Relaxed structures from a DFT study of interstitial In near the interface of amorphous Al2O3 on amorphous InGa3Zn2O8

They can include metastable forms and reference structures, such as a clean host or a free molecule. Learned potentials proposed many of the starting structures, and made any amorphous part.

A periodic cell (Al52Ga30In11O158Zn20, charge +1), relaxed in r2SCAN:
271
Lattice="11 0 0 0 11 0 0 0 25.3497" pbc="T T T"
Al 0.507 0.719 0.021
Ga 8.327 4.034 0.314
O 7.84 9.292 0.256
In 2.495 3.859 0.439
O 0.329 9.881 0.391
Zn 7.45 0.21 0.644
Zn 3.567 0.656 0.751
O 5.577 7.083 0.776
Ga 5.5 5.15 0.991
Ga 3.404 7.272 1.04
Ga 9.585 9.091 0.992
O 8.959 5.566 1.13
O 5.776 3.146 1.207
O 3.645 5.401 1.2
O 1.51 7.695 1.246
In 0.007 6.183 1.269
O 8.976 2.889 1.593
O 2.972 2.266 1.695
O 3.299 10.035 1.726
Zn 10.913 2.857 1.77
O 0.358 0.994 1.851
Zn 1.462 9.616 1.998
O 8.973 10.541 2.141
O 6.235 0.293 2.177
O 0.792 4.459 2.323
O 9.875 7.784 2.363
Ga 6.024 2.04 2.621
O 6.003 5.434 2.82
Zn 8.329 6.405 2.814
O 3.922 7.767 2.798
O 7.233 7.971 3.069
Ga 10.261 0.337 3.22
Zn 8.689 3.618 3.33
Ga 5.617 7.218 3.322
Ga 2.811 1.981 3.476
Ga 3.872 9.814 3.452
In 7.284 9.983 3.473
O 0.376 9.808 3.646
O 7.277 2.393 3.922
O 4.641 2.493 3.869
Zn 4.767 4.523 3.934
O 0.961 6.693 3.886
Ga 10.723 8.043 3.993
O 2.877 0.302 4.11
Ga 1.266 4.79 4.086
O 9.98 1.879 4.273
O 8.719 5.212 4.31
Zn 2.803 7.101 4.371
O 5.431 9.737 4.41
O 1.735 2.92 4.577
O 3.104 5.172 4.696
O 8.703 10.665 4.897
O 2.968 8.886 5.045
Zn 1.638 10.332 5.149
Ga 8.293 1.493 5.223
O 5.168 7.179 5.158
Ga 5.463 2.39 5.577
O 5.898 4.197 5.635
O 10.008 7.957 5.64
O 0.511 4.675 5.823
Zn 10.684 2.897 5.876
Ga 4.643 8.82 5.98
O 6.64 1.083 6.093
In 7.797 4.967 6.212
Zn 4.796 5.822 6.408
O 8.732 2.837 6.505
In 2.43 3.842 6.533
Zn 10.75 6.303 6.607
O 4.012 2.389 6.729
In 9.116 9.545 6.683
O 0.561 10.277 6.682
O 4.522 10.421 6.992
O 7.075 9.13 7.168
O 0.951 2.441 7.433
O 1.382 7.022 7.411
Ga 6.299 10.775 7.406
O 9.196 5.69 7.478
O 6.323 5.96 7.631
O 3.643 5.055 7.745
Ga 0.878 8.707 7.729
Zn 1.499 0.569 7.753
O 4.229 8.013 7.777
O 8.84 0.217 8.069
Ga 4.414 1.893 8.447
O 10.133 8.761 8.393
In 8.025 2.203 8.479
O 6.109 1.168 8.675
Zn 2.887 6.67 8.699
In 6.19 7.788 8.749
Ga 3.854 9.752 8.67
O 3.127 0.704 8.892
Ga 5.453 4.796 8.936
O 2.025 9.48 8.893
O 7.13 3.976 9.143
Ga 0.384 2.732 9.2
Zn 8.759 5.14 9.25
O 9.663 3.223 9.509
O 5.517 9.696 9.582
O 0.245 0.865 9.687
O 4.495 3.272 9.652
O 1.611 3.958 9.82
Ga 9.576 10.947 9.784
O 4.873 6.285 9.923
O 7.814 7.251 9.91
Ga 9.534 7.86 9.852
Zn 1.878 0.002 10.345
O 10.105 6.205 10.354
Zn 6.287 0.239 10.537
O 8.187 1.019 10.519
O 2.151 6.885 10.626
Ga 3.082 3.344 10.815
O 9.829 9.443 10.9
In 0.757 5.372 11.226
O 3.018 9.795 11.278
O 2.415 1.761 11.491
In 9.145 2.663 11.587
Zn 7.847 6.307 11.702
Ga 4.442 6.388 11.713
Ga 2.23 8.281 11.867
O 5.241 1.07 11.958
O 3.551 4.683 12.019
O 0.028 3.485 12.095
O 8.26 4.492 12.163
O 6.091 6.932 12.344
Zn 3.602 0.22 12.464
O 10.214 1.015 12.632
Ga 0.984 1.582 12.718
Ga 9.911 9.003 12.721
O 8.511 7.83 12.869
O 0.663 8.284 12.949
O 3.535 7.485 12.951
Ga 6.093 1.96 13.266
O 0.592 5.622 13.314
O 1.892 0.059 13.414
O 7.939 2.046 13.412
Ga 6.775 8.268 13.47
O 6.033 3.749 13.683
O 6.69 10.098 13.675
Al 7.866 4.149 13.85
Zn 4.162 4.272 13.754
Al 0.131 4.04 13.926
Ga 9.118 0.742 14.138
O 1.202 2.657 14.128
Al 0.724 7.047 14.281
O 9.725 9.992 14.266
O 9.502 3.803 14.651
O 7.587 5.673 14.771
Al 3.82 7.548 14.778
O 5.491 1.414 14.976
O 5.813 7.705 15.02
O 3.377 9.364 15.042
O 4.305 5.765 15.059
Al 2.01 10.55 15.064
O 2.163 6.859 15.225
Al 6.449 10.916 15.191
O 10.34 7.347 15.292
O 3.328 3.486 15.422
Al 6.006 5.805 15.666
O 8.084 0.464 15.758
O 0.915 4.389 15.794
Al 2.597 5.194 15.848
Al 10.002 9.056 15.797
Al 1.516 2.574 15.87
Al 8.748 6.581 15.857
O 2.339 0.989 16.028
O 0.685 9.759 15.993
Al 4.814 2.734 16.059
O 8.329 8.389 16.058
O 10.728 2.028 16.392
O 5.763 9.919 16.427
Al 9.824 3.646 16.486
O 5.87 4.136 16.511
Al 6.63 8.343 16.661
Al 4.103 9.447 16.661
O 9.286 5.306 16.922
O 4.181 7.747 17.011
O 6.859 6.563 17.075
O 8.175 2.894 17.16
Al 8.125 1.17 17.386
O 4.461 1.883 17.511
O 2.723 5.38 17.598
Al 1.236 9.748 17.722
O 3.027 10.266 17.674
O 1.801 2.711 17.781
Al 2.837 1.094 17.875
Al 6.974 3.965 17.893
Al 3.002 7.06 18.13
Al 0.122 1.879 18.209
O 1.576 8.093 18.169
O 10.377 9.267 18.171
O 6.688 0.657 18.271
O 10.517 3.638 18.308
Al 1.342 4.442 18.383
O 6.928 8.679 18.399
O 1.063 0.336 18.547
O 9.443 0.822 18.547
O 0.359 5.921 18.607
Al 9.643 5.319 18.78
Al 7.393 6.943 18.819
Al 10.943 7.623 18.887
O 9.161 7.113 18.952
Al 5.259 1.732 19.113
O 7.767 5.023 19.066
O 5.961 3.387 19.31
Al 6.5 10.173 19.304
Al 9.494 10.215 19.414
O 3.537 1.102 19.629
O 3.543 6.892 19.799
O 6.033 6.513 19.919
O 4.944 9.496 19.882
O 1.99 4.298 20.111
O 0.461 2.006 20.158
In 9.097 2.475 20.274
O 7.97 10.056 20.319
Al 1.02 0.262 20.441
Al 6.27 4.832 20.457
O 5.837 0.814 20.559
O 9.983 5.143 20.593
O 0.349 7.8 20.639
O 2.226 9.917 20.617
Al 5.034 7.857 20.677
Al 3.877 10.677 20.669
Al 3.055 5.547 20.818
O 10.484 10.445 20.814
Al 1.329 3.094 21.238
O 4.524 4.608 21.34
Al 0.15 6.219 21.428
Al 1.881 8.35 21.556
O 6.419 8.193 21.776
O 1.866 6.313 21.905
O 3.692 8.216 21.946
Al 6.686 1.284 21.997
O 7.37 4.941 22.001
Al 7.584 9.422 21.964
Al 9.188 4.656 22.108
O 1.025 0.59 22.247
O 8.405 1.553 22.194
O 2.723 2.589 22.289
O 0.191 3.817 22.368
O 3.919 0.027 22.492
Al 10.673 10.305 22.644
Al 4.256 3.443 22.674
O 9.935 6.18 22.803
O 9.154 9.127 22.786
O 6.704 10.727 22.843
O 5.768 2.515 22.862
Al 2.497 0.944 23.062
O 0.918 8.969 23.072
Al 6.639 5.752 23.436
O 4.999 6.197 23.474
Al 4.22 7.722 23.527
Al 9.278 7.569 23.646
Al 5.178 10.591 23.687
Al 8.925 1.774 23.816
O 9.281 3.651 23.96
O 10.152 0.524 24.094
Al 0.101 3.912 24.096
O 7.634 7.073 24.101
O 5.288 8.964 24.299
O 4.106 3.441 24.443
O 2.875 7.866 24.644
O 2.167 0.552 24.713
Al 5.754 2.534 24.789
O 6.707 4.567 24.839
Al 1.12 8.417 24.815
O 5.119 0.81 24.944
O 7.548 1.827 24.905
O 0.947 5.154 24.968
O 10.35 7.743 25.026
O 0.584 2.589 25.147
Al 6.607 8.118 25.156

A periodic cell (Al52Ga30In11O158Zn20, charge +2, net moment 1 μB), relaxed in r2SCAN:
271
Lattice="11 0 0 0 11 0 0 0 25.3497" pbc="T T T"
O 7.903 9.36 0.222
Ga 8.354 4.077 0.342
O 0.319 9.937 0.355
In 2.548 3.93 0.463
Zn 7.578 0.301 0.661
Zn 3.626 0.691 0.739
O 5.656 7.136 0.753
Ga 5.541 5.213 1.002
Ga 3.446 7.352 1.021
Ga 9.62 9.12 0.967
O 9.011 5.601 1.128
O 5.86 3.198 1.211
O 3.692 5.482 1.199
O 1.545 7.77 1.23
In 0.061 6.235 1.28
O 9.028 2.914 1.579
O 3.02 2.305 1.675
Zn 10.963 2.91 1.725
O 3.334 10.072 1.703
O 0.393 1.044 1.813
Zn 1.486 9.707 1.968
O 6.283 0.333 2.131
O 9.011 10.595 2.12
O 0.866 4.487 2.289
O 9.909 7.828 2.336
Ga 6.057 2.069 2.618
O 6.04 5.477 2.822
Zn 8.367 6.426 2.822
O 3.975 7.816 2.778
O 7.284 8.006 3.059
Ga 10.3 0.39 3.197
Zn 8.746 3.606 3.344
Ga 5.664 7.263 3.322
Ga 3.9 9.836 3.434
In 7.313 10.021 3.447
Ga 2.844 2.006 3.457
O 0.403 9.856 3.623
O 0.984 6.717 3.827
O 7.314 2.397 3.913
O 4.671 2.511 3.855
Zn 4.806 4.55 3.932
Ga 10.761 8.085 3.968
O 2.897 0.323 4.084
Ga 1.305 4.812 4.067
O 10 1.91 4.265
O 8.744 5.218 4.301
Zn 2.83 7.126 4.326
O 5.463 9.766 4.385
O 1.769 2.947 4.555
O 3.134 5.207 4.676
O 8.719 10.68 4.893
O 3.001 8.902 5.019
O 5.212 7.197 5.146
Zn 1.674 10.349 5.139
Ga 8.307 1.498 5.227
Ga 5.465 2.393 5.577
O 5.905 4.197 5.626
O 10.044 7.972 5.612
O 0.531 4.699 5.793
Zn 10.674 2.941 5.879
Ga 4.681 8.834 5.958
O 6.653 1.1 6.105
In 7.797 4.98 6.197
Zn 4.799 5.844 6.395
O 8.74 2.848 6.501
In 2.436 3.848 6.52
Zn 10.76 6.314 6.594
O 4.003 2.377 6.714
In 9.103 9.526 6.659
O 0.608 10.277 6.68
O 4.54 10.423 6.981
O 7.066 9.111 7.152
O 0.939 2.464 7.421
O 1.387 7.016 7.418
Ga 6.321 10.772 7.408
O 9.201 5.705 7.46
O 6.327 5.947 7.616
Zn 1.496 0.605 7.717
O 3.656 5.045 7.728
O 4.243 8.003 7.742
Ga 0.893 8.71 7.725
O 8.795 0.201 8.046
Ga 4.396 1.869 8.431
O 10.133 8.762 8.363
In 8.001 2.198 8.46
Ga 3.859 9.732 8.642
O 6.09 1.153 8.68
Zn 2.91 6.675 8.674
In 6.186 7.765 8.743
O 3.102 0.676 8.866
Ga 5.438 4.773 8.917
O 2.05 9.398 8.937
O 7.118 3.965 9.136
Ga 0.362 2.712 9.198
Zn 8.758 5.134 9.228
O 9.642 3.211 9.49
O 4.473 3.241 9.645
O 5.506 9.673 9.582
O 0.223 0.835 9.655
O 1.613 3.911 9.82
Ga 9.532 7.822 9.799
Ga 9.543 10.934 9.759
O 4.875 6.261 9.9
O 7.82 7.184 9.887
O 10.172 6.195 10.289
Zn 1.862 10.957 10.313
Zn 6.248 0.235 10.541
O 8.16 1.006 10.508
O 2.286 6.836 10.684
Ga 3.072 3.277 10.823
O 9.774 9.41 10.857
In 0.786 5.341 11.194
O 2.994 9.789 11.315
O 2.373 1.701 11.496
In 9.089 2.668 11.56
Zn 7.706 6.28 11.678
Ga 4.287 6.381 11.658
Ga 2.208 8.284 11.898
O 5.196 1.057 11.976
O 3.511 4.628 12.024
O 10.974 3.465 12.062
O 8.191 4.489 12.165
O 5.961 6.92 12.326
Zn 3.553 0.204 12.5
O 10.156 1.012 12.616
Ga 0.937 1.514 12.717
Ga 9.827 8.926 12.652
O 8.403 7.795 12.844
O 0.596 8.231 12.899
O 3.454 7.448 13.016
Ga 6.032 1.956 13.286
O 0.656 5.555 13.279
O 7.883 2.047 13.407
O 1.827 0.004 13.455
Ga 6.665 8.236 13.452
O 5.979 3.737 13.733
O 6.614 10.063 13.705
Zn 4.12 4.297 13.773
Al 0.098 3.993 13.862
Al 7.822 4.127 13.855
Ga 9.036 0.703 14.083
O 1.184 2.625 14.098
Al 0.704 6.992 14.219
O 9.667 9.956 14.177
O 9.478 3.829 14.632
O 7.552 5.616 14.837
Al 3.749 7.502 14.833
O 5.428 1.392 15
O 4.238 5.729 15.125
O 5.787 7.66 15.056
O 3.31 9.321 15.084
Al 1.936 10.491 15.107
O 10.277 7.289 15.165
Al 6.382 10.892 15.215
O 2.078 6.82 15.261
O 3.246 3.459 15.467
Al 9.957 8.995 15.642
O 8.041 0.444 15.73
Al 5.958 5.78 15.709
Al 1.502 2.538 15.842
O 0.813 4.335 15.782
Al 2.484 5.156 15.877
Al 8.741 6.535 15.862
O 2.286 0.933 16.056
Al 4.741 2.7 16.087
O 8.347 8.35 16.095
O 0.578 9.704 16.051
O 10.706 2.018 16.355
Al 9.9 3.699 16.44
O 5.714 9.874 16.459
O 5.792 4.101 16.558
Al 6.642 8.326 16.672
Al 4.051 9.39 16.695
O 9.406 5.365 16.998
O 4.086 7.681 17.005
O 8.18 2.92 17.144
O 6.845 6.545 17.108
Al 8.116 1.184 17.345
O 4.4 1.822 17.538
O 2.519 5.356 17.637
O 2.928 10.16 17.705
O 1.767 2.658 17.797
Al 1.133 9.64 17.797
Al 2.785 1.01 17.892
Al 6.911 3.887 17.911
Al 0.107 1.818 18.117
Al 2.932 7.012 18.149
O 6.684 0.66 18.238
O 1.435 7.933 18.204
O 10.517 3.612 18.326
O 6.961 8.669 18.416
O 10.38 9.215 18.408
O 9.462 0.81 18.482
O 1.027 0.305 18.563
Al 1.345 4.325 18.554
Al 7.377 6.928 18.841
Al 9.559 5.212 18.881
Al 5.207 1.697 19.134
O 7.698 4.963 19.059
O 9.143 6.985 19.123
Al 10.872 7.588 19.109
O 5.9 3.356 19.345
O 0.332 5.759 19.295
Al 6.502 10.187 19.296
Al 9.489 10.273 19.471
O 3.483 1.02 19.667
O 3.587 6.853 19.766
O 4.927 9.493 19.819
O 6.057 6.53 19.973
O 2.191 4.158 20.145
O 0.461 2.045 20.191
In 9.286 2.472 20.208
O 7.966 10.105 20.328
Al 1.04 0.267 20.441
O 5.874 0.821 20.544
Al 6.219 4.832 20.47
O 2.151 9.841 20.602
O 9.667 4.566 20.703
Al 5.034 7.879 20.665
Al 3.809 10.559 20.682
Al 3.119 5.533 20.824
O 0.247 7.767 20.823
O 10.448 10.595 20.876
Al 1.491 3.004 21.298
Al 0.231 5.95 21.305
O 4.57 4.636 21.385
Al 1.827 8.281 21.604
O 1.918 6.323 21.845
O 6.385 8.319 21.774
Al 6.733 1.394 21.928
O 3.686 8.252 21.909
O 7.248 4.972 22.05
Al 7.616 9.479 21.973
O 8.412 1.98 22.103
O 1.132 0.644 22.223
O 2.872 2.53 22.331
O 0.532 4.036 22.337
Al 8.979 4.731 22.29
O 3.991 10.964 22.483
O 9.918 6.19 22.646
Al 4.315 3.479 22.717
Al 10.715 10.337 22.657
O 9.19 9.169 22.772
O 6.869 10.879 22.847
O 5.81 2.551 22.869
Al 2.603 0.906 23.08
O 0.958 9.035 23.097
Al 6.59 5.835 23.478
O 4.97 6.291 23.489
Al 4.258 7.846 23.507
Al 9.353 7.589 23.571
Al 5.309 10.673 23.662
Al 8.976 1.885 23.761
O 9.373 3.759 23.886
O 10.173 0.605 24
Al 0.217 4.016 24.039
O 7.686 7.121 24.051
O 5.382 9.046 24.272
O 4.179 3.531 24.476
O 2.928 7.981 24.64
O 2.2 0.571 24.72
Al 5.809 2.596 24.796
O 6.754 4.626 24.838
Al 1.153 8.469 24.821
O 5.162 0.885 24.913
O 7.628 1.917 24.874
O 1.018 5.23 24.979
O 10.4 7.747 24.977
O 0.599 2.645 25.079
Al 6.681 8.178 25.14
Al 0.534 0.781 25.333

A periodic cell (Al52Ga30In11O158Zn20, charge +1), relaxed in r2SCAN:
271
Lattice="11 0 0 0 11 0 0 0 25.3497" pbc="T T T"
O 7.85 9.401 0.212
Ga 8.343 4.011 0.288
O 0.236 9.909 0.289
In 2.49 3.936 0.494
Zn 3.527 0.677 0.676
O 5.579 7.227 0.747
Zn 7.533 0.334 0.793
Ga 9.553 9.102 0.944
Ga 5.505 5.265 0.995
Ga 3.403 7.382 1.009
O 5.731 3.21 1.234
O 3.654 5.511 1.184
O 8.924 5.541 1.218
O 1.479 7.744 1.189
In 10.968 6.206 1.26
O 8.943 2.883 1.628
O 2.934 2.281 1.68
Zn 10.888 2.865 1.708
O 3.249 10.094 1.715
O 0.306 0.983 1.766
Zn 1.397 9.713 1.911
O 6.217 0.355 2.225
O 8.937 10.565 2.155
O 0.786 4.457 2.31
O 9.851 7.827 2.333
Ga 6.004 2.109 2.637
O 5.982 5.531 2.821
Zn 8.287 6.446 2.833
O 3.894 7.838 2.793
O 7.225 8.026 3.123
Ga 10.246 0.381 3.184
Zn 8.665 3.706 3.31
Ga 5.588 7.309 3.345
Ga 3.817 9.853 3.441
Ga 2.799 2.011 3.467
In 7.247 10.032 3.525
O 0.35 9.845 3.609
O 0.917 6.71 3.849
O 7.254 2.471 3.948
O 4.614 2.556 3.876
Zn 4.756 4.59 3.928
Ga 10.697 8.082 3.97
O 2.845 0.339 4.123
Ga 1.244 4.805 4.077
O 9.983 1.89 4.272
O 8.704 5.264 4.346
Zn 2.761 7.132 4.336
O 5.373 9.755 4.41
O 1.725 2.942 4.585
O 3.076 5.209 4.679
O 8.671 10.704 4.926
O 2.903 8.91 5.05
Zn 1.577 10.361 5.129
Ga 8.293 1.544 5.215
O 5.112 7.221 5.169
Ga 5.468 2.453 5.569
O 5.887 4.26 5.637
O 10.03 8.009 5.648
O 0.504 4.698 5.827
Zn 10.697 2.901 5.866
Ga 4.567 8.849 5.985
O 6.629 1.129 6.085
In 7.796 4.994 6.246
Zn 4.788 5.858 6.42
O 8.742 2.87 6.511
In 2.429 3.863 6.532
Zn 10.736 6.327 6.591
O 4.027 2.426 6.738
In 9.134 9.594 6.699
O 0.533 10.307 6.691
O 4.517 10.442 7.004
O 7.1 9.173 7.203
O 0.954 2.439 7.435
O 1.339 7.052 7.449
Ga 6.297 10.807 7.371
O 9.189 5.753 7.51
O 6.312 6.013 7.645
Zn 1.544 0.575 7.743
Ga 0.853 8.741 7.748
O 3.632 5.085 7.751
O 4.21 8.041 7.8
O 8.876 0.265 8.078
Ga 4.449 1.916 8.448
In 8.048 2.213 8.492
O 10.124 8.862 8.487
O 6.135 1.166 8.684
Zn 2.876 6.698 8.696
Ga 3.863 9.777 8.695
In 6.197 7.827 8.764
O 3.154 0.74 8.903
Ga 5.456 4.828 8.937
O 2.02 9.55 8.867
O 7.138 3.999 9.079
Ga 0.383 2.72 9.203
Zn 8.792 5.116 9.262
O 9.669 3.224 9.537
O 5.505 9.701 9.624
O 0.251 0.877 9.748
O 4.52 3.294 9.657
O 1.624 3.944 9.81
Ga 9.608 10.912 9.777
O 4.874 6.3 9.95
Ga 9.519 7.901 9.922
O 7.788 7.342 9.991
Zn 1.905 0.025 10.35
O 10.052 6.221 10.409
Zn 6.332 0.227 10.546
O 8.232 0.992 10.562
O 2.089 6.917 10.591
Ga 3.094 3.337 10.806
O 9.827 9.466 10.999
In 0.753 5.375 11.178
O 3.025 9.782 11.267
O 2.479 1.735 11.495
In 9.192 2.579 11.654
Ga 4.487 6.342 11.745
Zn 7.911 6.284 11.716
Ga 2.223 8.274 11.856
O 5.331 1.036 12.009
O 3.551 4.665 12.025
O 0.047 3.492 12.056
O 8.261 4.438 12.138
O 6.133 6.834 12.414
Zn 3.7 0.158 12.46
Ga 1.092 1.521 12.748
O 10.311 1.04 12.839
Ga 9.9 9.082 12.842
O 3.542 7.465 12.93
O 8.558 7.805 12.973
O 0.677 8.319 12.986
Ga 6.196 1.877 13.348
O 0.679 5.63 13.285
O 2 0.024 13.451
Ga 6.788 8.21 13.49
O 8.041 2.086 13.576
O 6.026 3.682 13.662
Zn 4.148 4.137 13.738
O 6.59 10.006 13.693
Al 0.203 4.035 13.825
Al 7.877 4.058 13.816
O 1.394 2.739 14.035
Al 0.76 7.052 14.261
O 9.767 9.991 14.448
Ga 9.434 0.886 14.528
O 9.593 3.908 14.588
O 7.582 5.574 14.787
Al 3.808 7.494 14.751
O 4.259 5.702 14.992
O 5.526 1.349 15.055
O 5.836 7.599 15.059
O 3.457 9.285 15.061
Al 2.095 10.462 15.088
O 2.164 6.825 15.249
Al 6.48 10.825 15.215
O 10.408 7.26 15.342
O 3.367 3.436 15.489
Al 5.943 5.779 15.584
Al 8.828 6.504 15.724
O 8.061 0.398 15.807
Al 1.658 2.531 15.779
O 0.902 4.304 15.826
Al 2.594 5.154 15.845
O 2.426 0.934 16.006
Al 10.052 8.973 15.955
O 0.788 9.644 16.012
O 10.7 1.872 16.073
Al 4.877 2.69 16.128
O 8.347 8.22 16.084
Al 9.929 3.583 16.363
O 5.905 4.116 16.447
O 5.825 9.803 16.465
Al 6.667 8.211 16.701
Al 4.169 9.333 16.698
O 8.218 2.861 16.946
O 9.104 5.183 16.927
O 4.19 7.631 17.028
O 6.796 6.367 17.143
Al 7.414 4.414 17.337
Al 8.038 1.175 17.395
O 4.465 1.957 17.64
O 2.685 5.291 17.601
O 3.051 10.183 17.639
O 1.745 2.579 17.706
Al 1.313 9.596 17.73
Al 2.864 1.016 17.875
Al 0.087 1.69 18.032
O 10.34 9.048 18.048
Al 3.016 6.955 18.145
O 9.526 0.61 18.207
O 10.489 3.453 18.16
O 1.553 7.932 18.206
O 6.638 0.615 18.308
Al 1.321 4.307 18.355
O 6.946 8.547 18.433
O 1.062 0.212 18.487
O 0.241 5.714 18.619
Al 9.558 5.12 18.908
Al 7.346 6.843 18.909
Al 10.902 7.436 18.914
O 7.62 4.794 19.06
O 9.106 6.894 19.069
Al 5.258 1.589 19.216
Al 6.47 10.073 19.348
Al 9.54 10.143 19.259
O 3.51 0.963 19.645
O 4.83 9.366 19.662
O 3.558 6.795 19.796
O 0.509 1.939 20.122
In 9.144 2.309 20.12
O 1.97 4.248 20.09
O 6.05 6.456 20.062
O 6.008 2.958 20.184
O 8.056 10.059 20.192
Al 1.064 0.195 20.383
O 5.818 0.489 20.62
Al 6.196 4.74 20.565
O 0.298 7.534 20.64
Al 4.995 7.843 20.645
O 2.183 9.783 20.556
O 9.812 4.671 20.667
O 10.518 10.363 20.689
Al 3.872 10.498 20.663
Al 3.018 5.508 20.847
Al 1.354 3.018 21.235
O 4.441 4.638 21.438
Al 0.143 5.873 21.496
Al 1.816 8.199 21.523
Al 6.601 1.842 21.551
O 6.337 8.563 21.631
O 1.867 6.271 21.939
O 3.662 8.233 21.881
Al 7.668 9.588 21.87
O 7.233 4.967 22.07
O 1.057 0.484 22.189
O 8.259 2.447 22.237
O 2.733 2.482 22.263
Al 8.951 4.485 22.297
O 0.426 3.982 22.387
Al 10.701 10.221 22.541
O 3.975 10.959 22.472
Al 4.167 3.429 22.712
O 9.808 6.146 22.651
O 9.172 9.106 22.683
O 7.145 0.109 22.854
O 5.645 2.476 22.893
Al 2.524 0.841 23.023
O 0.893 8.89 23.013
Al 6.587 5.814 23.498
O 5.012 6.414 23.466
Al 9.283 7.541 23.545
Al 4.248 7.946 23.496
Al 8.45 1.284 23.572
Al 5.409 10.826 23.554
O 10.009 0.475 23.861
O 9.322 4.013 24.04
Al 0.094 3.971 24.1
O 7.625 7.147 24.057
O 5.424 9.167 24.157
O 4.058 3.519 24.467
O 2.918 8.061 24.639
O 2.097 0.543 24.669
Al 5.711 2.609 24.819
Al 1.096 8.425 24.776
O 5.111 0.882 24.924
O 7.539 1.903 24.941
O 6.662 4.623 24.872
O 0.971 5.183 25.003
O 10.324 7.715 24.964
O 0.499 2.588 25.091
Al 6.621 8.233 25.093
Al 0.404 0.755 25.246
